Computed values

InCo2Nb2 (P4/mbm, no. 127)
functional: SevenNet-0 (machine-learned potential)
remark: without LO-TO splitting
top optical phonon: 260 cm-1

Al3Ga2B3N8 (P-6m2, no. 187)
functional: HSEsol
onset of strong absorption (10 per μm): 4.318 eV
reflectance at 589 nm: 11.49 %
refractive index at 589 nm: 2.026
extinction coefficient at 589 nm: 0.000
refractive index at 193 nm: 2.466
extinction coefficient at 193 nm: 0.708